{"formula": "hexagonal Cu3V2Sb4", "sg": "P63/mmc, #194", "xc": "r²SCAN", "average volume per atom [Å³ per atom]": 18.6}
{"formula": "orthorhombic Al3Ag4 (017) surface", "sg": "Immm, #71", "xc": "r²SCAN", "electron work function [eV]": 4.53}
{"formula": "orthorhombic GeNb3Te6", "sg": "Pnma, #62", "xc": "r²SCAN+D4", "bulk modulus K [GPa]": 35}
{"formula": "orthorhombic CoMg2Gd (001) surface", "sg": "Cmcm, #63", "xc": "r²SCAN", "electron work function [eV]": 3.28}